DFT results

| Crystal | Symmetry | Method | Remark | Result |
|---|---|---|---|---|
| CoBe12 | I4/mmm | r²SCAN | metallic, and in good metals electrons carry most of the heat | bulk over shear modulus 1.10; longitudinal sound speed 10.5 km/s; transverse sound speed 6.71 km/s; mean sound speed 7.37 km/s; Debye temperature 1097 K; minimum lattice thermal conductivity 3.3 W/(m K) |
| Ba<sub>4</sub>Mg<sub>3</sub> | I4/mmm | r²SCAN | - | nearest neighbours (Mg–Mg) 3.34 Å; nearest neighbours (Ba–Mg) 3.70 Å |